Simulation summary

formula & space group & case & method & enthalpy of formation [eV per atom] \\
\hline
MnHAsO3 & P21 & - & r2SCAN+U & -1.5 \\
hexagonal SnIrY & P-62m & no spin & r²SCAN & -0.9 \\
orthorhombic Fe4PrSi2 & Cmmm & - & GGA-PBE & -0.4 \\
rhombohedral SnZnLi5Sb & R3m & - & r2SCAN+rVV10 & -0.5 \\